DFT results

Task: estimate the DFT (r2SCAN) result for monoclinic Na3CuTi2S6 [C2/m, no. 12].
Answer: ΔE_hull 57 meV atom⁻¹, energy of cohesion 4.17 eV/atom and D_calc 3.18 g/cm3

Task: estimate the r2SCAN+rVV10 result for C11H17NO5 [P21].
Answer: ΔE_hull 255 meV atom⁻¹, energy of cohesion 4.52 eV/atom and D_calc 1.37 g/cm3